{"compound": "pseudomorphic magnesium on titanium (0001)", "method": "r²SCAN+rVV10", "lattice misfit of the film to the substrate, relative to the film's own hcp (0001) (positive = film under tensile strain) [%]": -7.8}
{"compound": "Ag grown pseudomorphically on clean WC(0001) with W termination", "method": "r²SCAN+rVV10", "misfit strain εm of the film, referenced to its own fcc (111) (tensile positive) [%]": 0.8}